Computed values

[r²SCAN+U] orthoferrite SmFeO3 [Pnma]: one-dimensional rms displacement of Sm atoms at 298 K = 0.068 Å, one-dimensional rms displacement of Fe atoms at 298 K = 0.062 Å, one-dimensional rms displacement of O atoms at 298 K = 0.076 Å
[PBEsol + spin-orbit coupling] hexagonal intermetallic Ba5Al5Sn [P-6m2, No. 187]: phonon cutoff energy = 40 meV
[r²SCAN+rVV10 and r²SCAN] BaAg2SiTe2Se2 [C2]: average electronic dielectric constant = 7.59
[r2SCAN] monoclinic silver manganese tantalum sulfide (Ag2Mn2TaS6) [C2/m, No. 12] (remark: has imaginary modes; without LO-TO splitting): highest-frequency Γ mode without LO–TO splitting = 375 cm⁻¹
[r2SCAN] monoclinic Zn2Ge2As3P [C2, No. 5]: one-dimensional rms displacement of Zn atoms at 0 K = 0.047 Å, one-dimensional rms displacement of Ge atoms at 0 K = 0.040 Å, one-dimensional rms displacement of As atoms at 0 K = 0.040 Å, one-dimensional rms displacement of P atoms at 0 K = 0.048 Å
[HSE06 + spin-orbit coupling] monoclinic Ba(SCN)2 [C2/c, No. 15], electrons: thermopower S with 1e+18 carriers/cm³ at 900 K = -789 μV K⁻¹, thermopower S with 1e+19 carriers/cm³ at 900 K = -591 μV K⁻¹, thermopower S with 1e+20 carriers/cm³ at 900 K = -392 μV K⁻¹, thermopower S with 1e+21 carriers/cm³ at 900 K = -192 μV K⁻¹
[r2SCAN] monoclinic strontium hafnium oxide (Sr2Hf3O8) [C2/m, No. 12], at 600 K: median mean free path of heat carriers = 31 nm, κ-weighted median phonon speed = 2.6 km s⁻¹, median relaxation time of heat-carrying phonons = 11 ps
[r2SCAN] orthorhombic rubidium cobalt selenide (RbCo2Se3) [Cmcm, No. 63], at 300 K: cubic anharmonic force as a percentage of the harmonic force at classical thermal displacements = 23, four-phonon percentage of the total scattering rate of heat-carrying phonons = 26, 100 × κC/(κP + κC) = 17